First-principles data

Formula & Space group & Functional & Average volume per atom [Å3/atom] \\
\hline
Pd$_{7}$Al & Fm$\bar{3}$m, No. 225 & PBEsol & 14.4 \\
CaLi & Pm$\bar{3}$m, No. 221 & HSE06 & 32.4 \\